First-principles data

Mg₂ZnCoF₈ (magnesium zinc cobalt fluoride) [P1̄, #2] by MACE-MPA-0 (machine-learned potential) -> bulk elastic modulus 94 GPa
Ca₅Au₄Ge (calcium gold germanide) [P4/mmm, #123] by PET-OMAD-S (machine-learned potential) -> bulk elastic modulus 53 GPa